## bare Ru(0001), surface Ru atom (bonded to 9 Ru, and to F of the adsorbate; level with the adsorbate-free surface's top heavy atom; one of 3 alike) beside intact adsorbed TiF4, coverage 0.99 per nm²
r²SCAN+rVV10 results
minimum Ru–Ru bond length: 2.60 Å
length of the longest ruthenium–ruthenium bond: 2.74 Å
Ru–F bond length to the adsorbate: 2.19 Å